First-principles data

monoclinic La$_5$Ir$_2$Zn$_5$ in C2/m was studied in PET-OMat-S (machine-learned potential), where its energy of formation equals -0.5 eV per atom.

Within r2SCAN meta-GGA, orthorhombic LaIr$_2$Al$_3$ (110) in Cmcm (12.3 Å film) is found to have a surface energy of 1.7 J/m².

monoclinic CdPbS$_2$ in C2/m was studied in PET-OMat-S (machine-learned potential), where its shear modulus (Hill average) equals 24.11 GPa, its Young's modulus (Hill average) equals 63.52 GPa, its Poisson's ratio (Hill average) equals 0.318, its longitudinal speed of sound in a polycrystal equals 3.684 km/s, its transverse speed of sound in a polycrystal equals 1.905 km/s and its elastic Debye temperature equals 220.2 K.

$\mathrm{Te_{S}}^{0}$ in hexagonal InGaSTe in P$\bar{6}$m2 (32-atom cell, from the pure elements) was studied in HSE06+D3(BJ) (remark: doubtful: it includes the strain energy of another functional's geometry), where its defect formation energy equals 0.3 eV.

The (010) surface of SrLaCuSe3 in P21/m (10.3 Å film) was studied in HISS+SOC, where its ionization potential equals 5.8 eV.

rhombohedral Cs$_3$K$_2$AuAs$_2$ in R$\bar{3}$m was studied in HISS (remark: doubtful), where its hole mass (harmonic mean over directions) equals 1.082 m_e.

Within GGA-PBEsol, $\mathrm{V_{Pt}}^{0}$ (next to 4 Ni and 8 Pt) in tetragonal CrPt$_6$Ni in P4/mmm (32-atom cell) (remark: doubtful: two programs disagree under PBEsol) is found to have a net spin moment of the cell of 6.424 μB.

Within r2SCAN meta-GGA, monoclinic Sc$_2$HfTaC$_4$ in P2/m is found to have a density of states within about 0.4 eV of the Fermi level of 0.314 states/eV per atom.

$\mathrm{Ni_{Sn}}$ in A15 Ta$_3$Sn (1 in 8) was studied in GAM, where its density of states within about 0.4 eV of the Fermi level equals 1.035 states/eV per atom.

Within EAM (force field), monoclinic FePt$_2$Ni$_6$ (100) in C2/m (7.7 Å film) is found to have a surface energy of 2.5 J/m².

monoclinic LuSc$_3$HfN$_4$ in Cm was studied in PET-OMat-S (machine-learned potential), where its bulk modulus equals 152 GPa.

Within GGA-PBEsol, tetragonal AgZn$_2$AlSe$_4$ in I$\bar{4}$2m is found to have a hole mass (harmonic mean over directions) of 0.270 m_e, a shear modulus (Hill average) of 23.54 GPa, a Young's modulus (Hill average) of 62.87 GPa, an elastic constant C11 of 83.95 GPa and an elastic constant C12 of 53.46 GPa.